{"compound": "P21/c Hf0.5Zr0.5O2 with 6.25% of the cations replaced by Sb, charge-balanced by O vacancies at 1.56% site concentration", "system": "zero pressure, one Hf15Zr15Sb2O63 SQS", "method": "r2SCAN+rVV10", "mean Bader charge of Sb [e]": 2.03, "mean Bader charge of Hf [e]": 2.72, "mean Bader charge of Zr [e]": 2.68, "mean Bader charge of O [e]": -1.35}
{"compound": "antipolar orthorhombic (Pbca) ZrO2 with Sb on 12.5% of the cation sites and compensating vacancies on 3.12% of the O sites", "system": "stress-free, one quasi-random Zr28Sb4O62 cell", "method": "r2SCAN+rVV10", "mean Bader charge of Sb [e]": 2.01, "mean Bader charge of Zr [e]": 2.68, "mean Bader charge of O [e]": -1.34}